a dielectric-dependent hybrid+SOC run on interface of AgTaO3 with PbTiO3 (substrate: SrTiO3(001)) finished: valence-band offset (AgTaO3 minus PbTiO3) = -0.567 eV, calculated bandgap of AgTaO3 = 3.28 eV, calculated bandgap of PbTiO3 = 2.41 eV
HSE06+SOC run on interface of GaAs1−xPx (x = 0.1875) with Hg0.25Zn0.1875Mg0.5625S (substrate: GaAs(110)) finished: valence-band offset (GaAs0.8125P0.1875 minus Hg0.25Zn0.1875Mg0.5625S) = 1.70 eV, calculated bandgap of GaAs0.8125P0.1875 = 1.43 eV, calculated bandgap of Hg0.25Zn0.1875Mg0.5625S = 2.76 eV
HSE06+SOC run on GaP0.625Sb0.375/Zn0.8125Cd0.1875Se on Ge(110) finished: valence-band offset (GaP0.625Sb0.375 minus Zn0.8125Cd0.1875Se) = 1.10 eV, calculated bandgap of Zn0.8125Cd0.1875Se = 2.07 eV
a dielectric-dependent hybrid+SOC run on interface of β-(InxGa1−x)2O3 (x = 0.125) with β-Al0.25In0.25Ga1.5O3 (substrate: β-Al0.25In0.25Ga1.5O3(−201)) (remark: this method failed a lab check: barrier for holes) finished: valence-band offset (β-In0.25Ga1.75O3 minus β-Al0.25In0.25Ga1.5O3) = 0.000496 eV
a dielectric-dependent hybrid+SOC run on SrHfO3/PbTi0.5Ge0.5O3 on KNbO3(001) finished: valence-band offset (SrHfO3 minus PbTi0.5Ge0.5O3) = -1.49 eV, calculated bandgap of SrHfO3 = 6.32 eV, calculated bandgap of PbTi0.5Ge0.5O3 = 3.04 eV
HSE06+SOC run on interface of Si0.65625Ge0.21875Sn0.125 with Ge (substrate: Ge(001)) finished: valence-band offset (Si0.65625Ge0.21875Sn0.125 minus Ge) = -0.318 eV, calculated bandgap of Si0.65625Ge0.21875Sn0.125 = 0.724 eV, calculated bandgap of Ge = 0.716 eV
HSE06+SOC run on Ge0.875Sn0.125/Si0.21875Ge0.6875Sn0.09375 on Si0.5Ge0.5(001) finished: valence-band offset (Ge0.875Sn0.125 minus Si0.21875Ge0.6875Sn0.09375) = 0.250 eV, calculated bandgap of Si0.21875Ge0.6875Sn0.09375 = 0.531 eV
a dielectric-dependent hybrid+SOC run on interface of PbZrxTi1−xO3 (x = 0.75) with Sr0.5Pb0.5Zr0.75Ti0.25O3 (substrate: PbZr0.75Ti0.25O3(001)) finished: valence-band offset (PbZr0.75Ti0.25O3 minus Sr0.5Pb0.5Zr0.75Ti0.25O3) = -0.0101 eV, calculated bandgap of PbZr0.75Ti0.25O3 = 3.23 eV, calculated bandgap of Sr0.5Pb0.5Zr0.75Ti0.25O3 = 3.39 eV
a dielectric-dependent hybrid+SOC run on interface of PbZrO3 with LaYO3 (substrate: LaYO3(001)) finished: valence-band offset (PbZrO3 minus LaYO3) = 0.661 eV, calculated bandgap of PbZrO3 = 2.98 eV, calculated bandgap of LaYO3 = 6.86 eV
HSE06+SOC run on interface of AlAs with ZnSe (substrate: AlAs(110)) finished: valence-band offset (AlAs minus ZnSe) = 0.511 eV, calculated bandgap of AlAs = 1.99 eV, calculated bandgap of ZnSe = 2.30 eV; vs measured: the interface of AlAs with ZnSe: valence band offset 0.2 eV (in size, (001) face, Se-rich interface)
HSE06+SOC run on Al0.125Ga0.875N/Al0.9375Ga0.0625N on GaN(0001) (remark: this method failed a lab check: barrier for holes) finished: valence-band offset (Al0.125Ga0.875N minus Al0.9375Ga0.0625N) = 0.369 eV
HSE06+SOC run on interface of Hg0.25Mg0.75S0.875Te0.125 with GaAs0.1875P0.375Sb0.4375 (substrate: Ge0.9375Sn0.0625(110)) finished: valence-band offset (Hg0.25Mg0.75S0.875Te0.125 minus GaAs0.1875P0.375Sb0.4375) = -1.52 eV, calculated bandgap of Hg0.25Mg0.75S0.875Te0.125 = 2.32 eV, calculated bandgap of GaAs0.1875P0.375Sb0.4375 = 1.18 eV
HSE06+SOC run on interface of MgS0.625Se0.125Te0.25 with InP (substrate: InP(110)) finished: valence-band offset (MgS0.625Se0.125Te0.25 minus InP) = -0.823 eV, calculated bandgap of MgS0.625Se0.125Te0.25 = 3.03 eV, calculated bandgap of InP = 1.38 eV
HSE06+SOC run on interface of AlxGa1−xN (x = 0.4375) with InxAl1−xN (x = 0.0625) (substrate: AlN(0001)) (remark: this method failed a lab check: barrier for holes) finished: valence-band offset (Al0.4375Ga0.5625N minus In0.0625Al0.9375N) = 0.278 eV
HSE06+SOC run on Cd0.0625Mg0.9375Se/AlAs0.125P0.25Sb0.625 on Cd0.0625Mg0.9375Se(110) finished: valence-band offset (Cd0.0625Mg0.9375Se minus AlAs0.125P0.25Sb0.625) = -2.04 eV, calculated bandgap of Cd0.0625Mg0.9375Se = 3.33 eV, calculated bandgap of AlAs0.125P0.25Sb0.625 = 1.42 eV
HSE06+SOC run on interface of Si1−xGex (x = 0.96875) with ZnSe1−xTex (x = 0.0625) (substrate: GaAs(110)) finished: valence-band offset (Si0.03125Ge0.96875 minus ZnSe0.9375Te0.0625) = 1.40 eV, calculated bandgap of Si0.03125Ge0.96875 = 0.720 eV, calculated bandgap of ZnSe0.9375Te0.0625 = 2.19 eV
HSE06+SOC run on interface of In0.1875Al0.25Ga0.5625N with InxAl1−xN (x = 0.125) (substrate: GaN(0001)) (remark: this method failed a lab check: barrier for holes) finished: valence-band offset (In0.1875Al0.25Ga0.5625N minus In0.125Al0.875N) = 0.434 eV
a dielectric-dependent hybrid+SOC run on interface of BaxPb1−xHfO3 (x = 0.5) with Ba0.5Pb0.5Hf0.5Ti0.5O3 (substrate: BiIn0.75Lu0.25O3(001)) finished: valence-band offset (Ba0.5Pb0.5HfO3 minus Ba0.5Pb0.5Hf0.5Ti0.5O3) = 0.0936 eV, calculated bandgap of Ba0.5Pb0.5HfO3 = 4.41 eV, calculated bandgap of Ba0.5Pb0.5Hf0.5Ti0.5O3 = 3.61 eV
a dielectric-dependent hybrid+SOC run on interface of PbSnxTi1−xO3 (x = 0.75) with BaHfxTi1−xO3 (x = 0.5) (substrate: BaHf0.5Ti0.5O3(001)) finished: valence-band offset (PbSn0.75Ti0.25O3 minus BaHf0.5Ti0.5O3) = 0.673 eV, calculated bandgap of PbSn0.75Ti0.25O3 = 3.42 eV, calculated bandgap of BaHf0.5Ti0.5O3 = 4.22 eV
HSE06+SOC run on Si/Si0.90625Sn0.09375 on Si0.90625Sn0.09375(110) finished: valence-band offset (Si minus Si0.90625Sn0.09375) = -0.169 eV, calculated bandgap of Si = 0.983 eV
HSE06+SOC run on Cd0.25Mg0.75S0.375Se0.3125Te0.3125/In0.1875Al0.8125As0.375Sb0.625 on GaSb(110) finished: valence-band offset (Cd0.25Mg0.75S0.375Se0.3125Te0.3125 minus In0.1875Al0.8125As0.375Sb0.625) = -1.39 eV, calculated bandgap of Cd0.25Mg0.75S0.375Se0.3125Te0.3125 = 2.38 eV, calculated bandgap of In0.1875Al0.8125As0.375Sb0.625 = 1.45 eV
a dielectric-dependent hybrid+SOC run on SrZr0.5Sn0.5O3/KTaO3 on SrZr0.5Sn0.5O3(001) finished: valence-band offset (SrZr0.5Sn0.5O3 minus KTaO3) = -0.666 eV, calculated bandgap of SrZr0.5Sn0.5O3 = 6.70 eV, calculated bandgap of KTaO3 = 3.59 eV
HSE06+SOC run on interface of Ge with ZnxMg1−xSe (x = 0.875) (substrate: Ge(110)) finished: valence-band offset (Ge minus Zn0.875Mg0.125Se) = 1.65 eV, calculated bandgap of Ge = 0.716 eV, calculated bandgap of Zn0.875Mg0.125Se = 2.43 eV
a dielectric-dependent hybrid+SOC run on interface of KTaO3 with LaScO3 (substrate: PbSnO3(001)) finished: valence-band offset (KTaO3 minus LaScO3) = 0.0891 eV, calculated bandgap of KTaO3 = 3.60 eV, calculated bandgap of LaScO3 = 6.15 eV
HSE06+SOC run on interface of ZnxCd1−xSe (x = 0.5) with InP (substrate: InP(110)) finished: valence-band offset (Zn0.5Cd0.5Se minus InP) = -0.424 eV, calculated bandgap of Zn0.5Cd0.5Se = 1.75 eV, calculated bandgap of InP = 1.38 eV
a dielectric-dependent hybrid+SOC run on interface of BaTixGe1−xO3 (x = 0.5) with LaScO3 (substrate: YScO3(001)) finished: valence-band offset (BaTi0.5Ge0.5O3 minus LaScO3) = -0.0603 eV, calculated bandgap of BaTi0.5Ge0.5O3 = 4.32 eV, calculated bandgap of LaScO3 = 6.21 eV
HSE06+SOC run on interface of AlN with GaN (substrate: Al0.25Ga0.75N(0001)) (remark: this method failed a lab check: barrier for holes) finished: valence-band offset (AlN minus GaN) = -0.588 eV; vs measured: the interface of AlN with GaN (wurtzite): valence band offset 0.8 eV (GaN's edge is the higher, film, (0001) face, x-ray photoemission spectroscopy)
HSE06+SOC run on interface of GaAs1−xPx (x = 0.3125) with MgS (substrate: GaAs(110)) finished: valence-band offset (GaAs0.6875P0.3125 minus MgS) = 2.58 eV, calculated bandgap of GaAs0.6875P0.3125 = 1.50 eV, calculated bandgap of MgS = 4.53 eV
a dielectric-dependent hybrid+SOC run on interface of KTaO3 with LaGaxSc1−xO3 (x = 0.75) (substrate: AgNbO3(001)) finished: valence-band offset (KTaO3 minus LaGa0.75Sc0.25O3) = -0.109 eV, calculated bandgap of KTaO3 = 3.83 eV, calculated bandgap of LaGa0.75Sc0.25O3 = 6.49 eV
a dielectric-dependent hybrid+SOC run on interface of AgNbO3 with K0.5Ag0.5Nb0.75Sb0.25O3 (substrate: AgNbO3(001)) finished: valence-band offset (AgNbO3 minus K0.5Ag0.5Nb0.75Sb0.25O3) = 0.617 eV, calculated bandgap of AgNbO3 = 2.26 eV, calculated bandgap of K0.5Ag0.5Nb0.75Sb0.25O3 = 2.93 eV
HSE06+SOC run on MgSe0.4375Te0.5625/InP0.5625Sb0.4375 on InAs(110) finished: valence-band offset (MgSe0.4375Te0.5625 minus InP0.5625Sb0.4375) = -1.27 eV, calculated bandgap of MgSe0.4375Te0.5625 = 2.85 eV, calculated bandgap of InP0.5625Sb0.4375 = 0.540 eV
a dielectric-dependent hybrid+SOC run on interface of AgTaxSb1−xO3 (x = 0.25) with PbTiO3 (substrate: PbTiO3(001)) finished: valence-band offset (AgTa0.25Sb0.75O3 minus PbTiO3) = -0.637 eV, calculated bandgap of AgTa0.25Sb0.75O3 = 2.15 eV, calculated bandgap of PbTiO3 = 2.47 eV